Calculated properties

RPBE run on W_Al at the Σ3 (111)[1-10] STGB in CsCl-type RhAl, 1 solute atom per 0.61 nm² (remark: not checked against measurements; the fracture surfaces are metastable) finished: Rice-Wang change in cleavage work per impurity atom (negative when embrittling), impurity left in place on cleavage = -0.85 eV
HSE06 on r²SCAN+rVV10 geometries run on Mg-doped polar orthorhombic HfO2 (Pca2₁) with Mg on 6.25% of cation sites and charge-compensating vacancies on 3.12% of O sites, stress-free, one Hf30Mg2O62 SQS, homogeneous ferroelectric reversal along the tetragonal-mediated path (remark: not checked against measurements; the tetragonal structure is distorted) finished: energy barrier for polarization reversal = 44.8 meV per formula unit
optB88-vdW//r²SCAN+rVV10 run on Ru (0001), bare, reaction [C6H17N2Si]* + Ru(dmbd)(CO)3 → [C6H17N2Si]Ru(dmbd)(CO)2* + CO (Ru(dmbd)(CO)3 = tricarbonyl(2,3-dimethylbutadiene)ruthenium) at a full inhibitor layer of bis(dimethylamino)dimethylsilane (bound by SiMe2(NMe2)2 → SiC6H17N2* + ½ H2; 1.9 per nm²), slab cell with a surface area of 1.57 nm² (remark: not checked against measurements) finished: E(adsorbed products) − E(separated reactants) = 0.57 eV, overall energy change of reaction from isolated reactants to isolated products = 0.81 eV
ωB97M-V//ωB97X-D3(BJ) run on gas-phase dissociation WO2Me⁺ → W(O)Me + O⁺ (remark: not checked against measurements) finished: reaction energy for dissociation at 0 K = 12.38 eV